PBEsol run on CuAu-ordered GaAlAs2 (space group P-4m2) finished: volume = 22.8 Å³ per atom
GFN1-xTB (tight binding) run on ordered Hf0.2Ti0.8N (space group Immm, no. 71), sheared by +3.6% between the [010] and [001] axes finished: energy relative to the unstrained cell = 3.788 meV/atom, shear stress = 3.588 GPa
PBEsol run on ordered CsPbCl1.5I0.5Br (space group Pmm2, no. 25), (001) plane strained biaxially by +2%, remaining dimensions unchanged finished: hole mass (harmonic mean over directions) = 0.197 m_e, energy relative to the unstrained cell = 4.642 meV/atom, mean in-plane stress, positive in tension = 0.901 GPa
PBEsol run on Rb4PF (space group P-6m2, no. 187) (remark: doubtful: the gap is so narrow that the bands may be crossed or inverted) finished: calculated band gap = 0.08 eV
PBE+D3(BJ) run on ordered K0.5Li0.5HS (space group P-4m2, no. 115), under 12 GPa pressure finished: hole mass (harmonic mean over directions) = 1.126 m_e
PBE run on Co2Ag2AlAs (space group P3m1, no. 156), +4.5% strain along [0001], no Poisson relaxation finished: mean distance to the nearest neighbour = 2.458 Å, shortest distance from Al to its first shell of neighbours = 2.338 Å, longest distance from Al to its first shell of neighbours = 2.338 Å
r2SCAN run on α-PbO2-type MgH2, initially orthorhombic Pca2_1 finished: energy relative to the Pbcn structure = 0.000 meV/atom
MACE-MPA-0 (machine-learned potential) run on Ge2BiSb3Te8 (space group Cm, no. 8), under 1 GPa pressure finished: volume = 30.1 Å³ per atom